Mg3Hg12RuS16 in I-43m by r2SCANh → maximum local magnetic moment 2.54 Bohr magnetons, μ_0M_s 0.06 T